DFT results

Within HSE06 ΔSCF on r²SCAN+rVV10 geometries, a Hf atom (in C10H18HfNO; bonded to O, N and 5 C, and to O of the surface) of the adsorbed product of the step O-Hf(C5H5)(NMe2)2* + iPrOH → O-Hf(C5H5)(NMe2)(OiPr)* + HNMe2 (earlier: HfCp(NMe2)3 binds at O-H and loses NMe2 as HNMe2) on silanol-terminated SiO2 (α-cristobalite, (101) face) with 4.9 single ≡Si–OH sites per nm² (coverage = 0.61/nm2) (remark: its lab check passed, but had no case like this; its calibration, in a metal, may not carry over; the product may have lower forms; less sure for a transition metal in a compound) is found to have a Hf 4f7/2 BE (vs. E_vac of the adsorbate-free surface, one-point calibration to experiment) of 21.44 eV.

A Hf atom (bonded to 3 N and 5 C) of intact adsorbed HfCp(NMe2)3 on hydroxyl-covered monoclinic HfO2(-111) with OH densities of 2.3 nm⁻² (terminal) and 2.3 nm⁻² (bridging) (coverage = 0.76/nm2) was studied in HSE06 ΔSCF on r²SCAN+rVV10 geometries (remark: its lab check passed, but had no case like this; its calibration, in a metal, may not carry over; less sure for a transition metal in a compound), where its Hf 4f7/2 BE (vs. E_vac of the adsorbate-free surface, one-point calibration to experiment) equals 21.19 eV.